First-principles data

| Compound | Space group | Case | Theory | Ir Mössbauer shift δ (w.r.t. Ir metal) [mm/s] |
|---|---|---|---|---|
| monoclinic Ir₂Ni₃B₂ | C2/m | Mössbauer hyperfine parameters of 193Ir | r2SCAN | -0.57 |
| Ti3IrSe6 | R-3 | 193Ir Mössbauer spectrum | r2SCAN | -1.82 |
| orthorhombic Au₂IrLa₅N | Cmc2₁ | Mössbauer hyperfine parameters of 193Ir | r2SCAN | 3.80 |
| cubic Ir₆Y₂B | Fm-3m | Mössbauer hyperfine parameters of 193Ir | r2SCAN | 0.24 |